We ran HSE06 (relaxed in HSE06) on an O vacancy holding two H in amorphous Ga-Zn oxide (Ga:Zn = 5:1) (sample of 8 electron-trapping sites, Fermi energy at the conduction band edge) (remark: a learned potential made the glass; not checked against measurements) and found that its fraction of sites for which q = 0 is the stable charge state is 88 % and its fraction of sites for which q = +2 is the stable charge state is 12 %.
We ran HSE06 on an O vacancy in amorphous In-Ga-Zn oxide (In:Ga:Zn = 1:3:2) (32 sampled sites that can trap electrons, Fermi level at the conduction band minimum) (remark: a learned potential made the glass; not checked against measurements) and found that its fraction of sites for which q = 0 is the stable charge state is 88 % and its fraction of sites for which q = +2 is the stable charge state is 12 %.